{"formula": "reaction of H2O with GeCl(OH)3 in water to give HCl and Ge(OH)4", "case": "in pure water, 1 M undissociated molecules, continuum solvation only", "xc": "LC-ωPBE-D3(BJ)/SMD//B3LYP-D4", "remark": "checked against only a few measurements", "ΔrG(25 °C) [kJ/mol]": 24.9}
{"formula": "reaction of H2O with SiCl(OH)2(OSiH3) in water to give HCl and Si(OH)3(OSiH3)", "case": "in pure water, 1 M undissociated molecules, continuum solvation only", "xc": "ωB97M-V/C-PCM//B3LYP-D4", "remark": "checked against only a few measurements", "ΔrG(25 °C) [kJ/mol]": -17.3}
{"formula": "the aqueous reaction HF + SiH(GeH3)2(SiH3) → SiF(GeH3)2(SiH3) + H2", "case": "undissociated molecules at 1 mol/L in pure water, no explicit solvent", "xc": "DLPNO-CCSD(T)/CBS//B3LYP-D4 plus ωB97M-V/SMD solvation", "remark": "checked against only a few measurements; the continuum hydrates HF too weakly", "ΔrG(25 °C) [kJ/mol]": -66.3}
{"formula": "aqueous conversion of H3PO4 and SiCl(OH)2(NHSiH3) into SiH3(NH2) and SiCl(OH)2(OP(O)(OH)2)", "case": "in pure water, 1 M undissociated molecules, continuum solvation only", "xc": "PBE0-D3(BJ)/SMD//B3LYP-D4", "remark": "checked against only a few measurements", "ΔrG(25 °C) [kJ/mol]": -18.3}